First-principles data

Compound & Case & Method & Remark & Activation barrier from the adsorbed reactant [eV] & Energy of the transition state relative to the gas-phase reactant [eV] \\
\hline
the reaction Ir(EtCp)(cod)* → Ir(EtCp)* + cod* on Ir(111) precovered with 0.6 (EtCp) per nm² & 1.61 nm² cell, cod: 1,5-cyclooctadiene & rev-vdW-DF2 & this method missed its lab check on clean surfaces' barriers; a lower path, on which other bonds change too, may exist; DFT didn't follow the whole path & 1.93 & 0.68 \\